C2SiTi3 MAX phase / GGA-PBEsol / DOS near EF (about ±0.4 eV) 0.301 states/eV per atom / modulus of rigidity (Hill average) 150.6 GPa / Young's modulus E in the Hill approximation 360.0 GPa / elastic stiffness coefficient c11 386.1 GPa / elastic stiffness coefficient c12 94.58 GPa / elastic stiffness coefficient c13 109.5 GPa; vs experiment: shear modulus = 139 GPa, Young's modulus = 322 GPa
spinel MnO4Rh2, shear strain of +2.25% between the [001] and [110] directions / GGA-PBE (remark: doubtful) / mh* (harmonic average over directions) 2.046 mₑ
AsGa4P2Sb [R3m] / GFN1-xTB (tight binding) / volume per atom 24.4 Å3/atom
Al4As2PSb [Pm], [001] axis strained uniaxially by +2.4% / DFT-LDA (remark: doubtful) / mh* (harmonic average over directions) 0.376 mₑ
CsI6RbSr2 [P4/mmm], under 2 GPa / GGA-PBEsol / volumetric strain -10.01 %
O6SnSr2Zr [C2/m], lattice fixed to that of Sr2RuSnO6 / GGA-PBE / calculated minimum vertical band gap 4.273 eV
AuCu2 [P-3m1], -3% uniaxial strain along [0001], other dimensions held / EAM (force field) (remark: without LO-TO splitting) / highest-frequency Γ mode without LO–TO splitting 289 1/cm
CrN (chromium mononitride) [P6_3/mmc] / GGA-PBEsol / DOS near EF (about ±0.2 eV) 0.715 states/eV per atom / average Fermi velocity 3.605 10⁵ m/s